Calculated properties

crystal  space group  functional  volume [Å³/atom]
trigonal Ge2Sb2Se5  P-3m1, #164  rev-vdW-DF2  25.3
triclinic C6H2B2Cl2S4  P-1, #2  r2SCAN+D4  17.9
rhombohedral Y5N  R-3m, #166  PET-OMAD-S (machine-learned potential)  25.4
triclinic AlAsSSe3  P1, #1  HISS  26.9